First-principles data

DFT-PBEsol predicts that CuAu-ordered Ga<sub>2</sub>PAs (space group P-4m2, tetragonal) (under biaxial strain of +2% in the (001) plane, other dimensions fixed) (remark: doubtful) has an orientationally averaged refractive index in the long-wavelength limit of 3.655.

Experimentally, ZnSiO3 (amorphous) has a refractive index of 1.65 (at 589 nm). DFT-PBEsol predicts that ZnSiO<sub>3</sub> (space group Ibam, orthorhombic) has an orientationally averaged refractive index in the long-wavelength limit of 1.650 and a lowest optical phonon frequency at Γ (imaginary shown as negative) of 14.27 cm⁻¹.